Computed values

PBEsol gives TaNbO5 in P21/m (+0.75% shear strain between [001] and [010]) (remark: doubtful) a hole mass (harmonic mean over directions) of 2.279 m_e. PBEsol predicts that GeSi3O8 in C2/m (+2% biaxial strain in the (100) plane) has a hole mass (harmonic mean over directions) of 1.259 m_e, an energy relative to the unstrained cell of 10.50 meV/atom and a mean in-plane stress, positive in tension of 10.47 GPa. r2SCAN predicts that cubic SrSnO3 in Pm-3m (remark: doubtful) has a hole mass (harmonic mean over directions) of 1.023 m_e. PBE predicts that lead(II) metasilicate in Pm-3m, cubic has a hole mass (harmonic mean over directions) of 0.499 m_e. MS2 gives titanium(IV) oxide in Fd-3m, cubic (external pressure of 3 GPa) (remark: doubtful) a hole mass (harmonic mean over directions) of 1.366 m_e. In experiments on TiO2 (anatase, I41/amd) at ambient pressure, the hole mass is 0.8 m_e (298 K). r2SCAN+D3(BJ) gives Rb3HI2 in P4/mmm (remark: doubtful) a hole mass (harmonic mean over directions) of 3.436 m_e. BLYP+D3(BJ) gives cinnabar CdTe in P3221 (on the lattice of HgTe) (remark: doubtful) a hole mass (harmonic mean over directions) of 3.094 m_e. Measurements on unstrained CdTe (zincblende, F-43m) find a hole mass of 0.66 m_e (77 K). PBEsol predicts that Pb<sub>3</sub>Sn<sub>3</sub>WO<sub>12</sub> in R3, rhombohedral has a hole mass (harmonic mean over directions) of 2.944 m_e. r2SCAN predicts that YSc6InN8 in Cmmm has a hole mass (harmonic mean over directions) of 0.415 m_e. revTPSS gives a sheet of WMoTe<sub>4</sub> a hole mass (harmonic mean over directions) of 0.551 m_e. BLYP predicts that AlGaAsP in Pmm2, orthorhombic (+2.4% (010) biaxial strain) has a hole mass (harmonic mean over directions) of 0.212 m_e. PBEsol gives SnSiO<sub>4</sub> in Cc, monoclinic (+1.2% uniaxial strain parallel to [010]) (remark: doubtful) a hole mass (harmonic mean over directions) of 4.070 m_e. PBE predicts that CdSiCS in P3m1, trigonal (-1.5% uniaxial strain parallel to [0001]) has a hole mass (harmonic mean over directions) of 0.473 m_e, an energy relative to the unstrained cell of 3.201 meV/atom and a uniaxial stress, positive in tension of -4.306 GPa. SCAN predicts that Pb<sub>5</sub>STe<sub>4</sub> in I4/mmm, tetragonal has a hole mass (harmonic mean over directions) of 0.127 m_e. PBEsol gives tetragonal LaVO4 in I41/amd (+3% biaxial strain in the (100) plane, other dimensions held) (remark: doubtful) a hole mass (harmonic mean over directions) of 1.512 m_e. r2SCAN gives Lu<sub>4</sub>AlNbO<sub>10</sub> in Cc, monoclinic (-2.4% (100) biaxial strain) (remark: doubtful) a hole mass (harmonic mean over directions) of 3.782 m_e. revTPSS gives CdMnSe<sub>2</sub> in Cm, monoclinic (remark: doubtful) a hole mass (harmonic mean over directions) of 1.009 m_e. PBEsol gives LaScTa2O8 in P2, no. 3 (remark: doubtful) a hole mass (harmonic mean over directions) of 1.614 m_e. r2SCAN gives ZrTiO4 in I-4m2 (+1% biaxial strain in the (001) plane) a hole mass (harmonic mean over directions) of 2.509 m_e, an energy relative to the unstrained cell of 2.192 meV/atom and a mean in-plane stress, positive in tension of 2.737 GPa. PBEsol predicts that Ba<sub>3</sub>Ga<sub>3</sub>Si<sub>2</sub>VO<sub>14</sub> in P321, trigonal (remark: doubtful) has a hole mass (harmonic mean over directions) of 2.831 m_e. PBE predicts that ferroelectric lithium metaniobate in R3c, rhombohedral has a hole mass (harmonic mean over directions) of 2.019 m_e. PBE predicts that InGa<sub>2</sub>Al<sub>3</sub>N<sub>6</sub> in Cm, monoclinic (external pressure of 4 GPa) (remark: doubtful) has a hole mass (harmonic mean over directions) of 0.722 m_e. PBE predicts that Co<sub>3</sub>ZnF<sub>8</sub> in P2/m, monoclinic (remark: doubtful) has a hole mass (harmonic mean over directions) of 7.031 m_e. PBE gives Mn<sub>2</sub>PBr in R-3m, rhombohedral a hole mass (harmonic mean over directions) of 0.649 m_e and a largest spin moment on one atom of 3.764 μB. r2SCAN gives YTlO3 in R32 a hole mass (harmonic mean over directions) of 1.925 m_e, a shear modulus (Hill average) of 43.24 GPa, a Young's modulus (Hill average) of 117.7 GPa, an elastic constant C11 of 228.5 GPa and an elastic constant C12 of 132.7 GPa. rev-vdW-DF2 predicts that Ni<sub>2</sub>Cl<sub>3</sub>Br in C2/m, monoclinic has a hole mass (harmonic mean over directions) of 1.069 m_e and a largest spin moment on one atom of 1.425 μB. PBEsol predicts that Ba<sub>3</sub>ZrSn<sub>2</sub>O<sub>9</sub> in P4/mmm, tetragonal has a hole mass (harmonic mean over directions) of 1.481 m_e. PBE predicts that In<sub>2</sub>AlGaSe<sub>6</sub> in P1, triclinic (remark: doubtful) has a hole mass (harmonic mean over directions) of 0.440 m_e. PBE gives Ge<sub>3</sub>Si<sub>7</sub> in Cm, monoclinic a hole mass (harmonic mean over directions) of 0.173 m_e. PBE predicts that In<sub>3</sub>GaS<sub>6</sub> in R3, rhombohedral (remark: doubtful: the gap is so narrow that the bands may be inverted) has a hole mass (harmonic mean over directions) of 0.693 m_e. PBEsol gives Zn<sub>4</sub>S<sub>3</sub>Se in Pm, monoclinic (-0.75% uniaxial strain parallel to [001]) a hole mass (harmonic mean over directions) of 0.394 m_e, an energy relative to the unstrained cell of 0.346 meV/atom and a uniaxial stress, positive in tension of -0.670 GPa. GLLB-SC predicts that RbAu<sub>3</sub>Se<sub>2</sub> in P-3m1, trigonal (+1.2% (0001) biaxial strain) has a hole mass (harmonic mean over directions) of 0.522 m_e.